First-principles data

alpha-ZnP2O6
functional: r2SCAN meta-GGA
magnetization M: 0.00 Bohr magnetons per atom

hexagonal In3O3(BO3) (space group #176)
functional: r2SCAN meta-GGA
magnetization M: 0.00 Bohr magnetons per atom

tetragonal Zr7Sn (space group #123)
functional: r2SCAN meta-GGA
magnetization M: 0.00 Bohr magnetons per atom

monoclinic Ba2LaCl7 (space group #15)
functional: r2SCAN+rVV10
magnetization M: 0.00 Bohr magnetons per atom

hexagonal Sm3AgSiSe4S3 (space group #173)
functional: r2SCAN+rVV10
remark: 4f moments left out
magnetization M: 0.00 Bohr magnetons per atom

rhombohedral KScSe2 (space group #166)
functional: r2SCAN+rVV10
magnetization M: 0.00 Bohr magnetons per atom

rhombohedral CdHfO3 (space group #161)
functional: r2SCAN meta-GGA
magnetization M: 0.00 Bohr magnetons per atom

trigonal Sc2SCl2 (space group #164)
functional: DFT (PBEsol)
magnetization M: 0.00 Bohr magnetons per atom

orthorhombic Li2FeInO4 (space group #38)
functional: r2SCAN meta-GGA
magnetization M: 0.00 Bohr magnetons per atom

ScBe12 (space group I4/mmm)
functional: r2SCAN meta-GGA
magnetization M: 0.00 Bohr magnetons per atom

tetragonal LaCuOS (space group #129)
functional: r2SCAN+rVV10
magnetization M: 0.00 Bohr magnetons per atom

monoclinic Na3AcI6 (space group #5)
functional: r2SCAN+rVV10
magnetization M: 0.00 Bohr magnetons per atom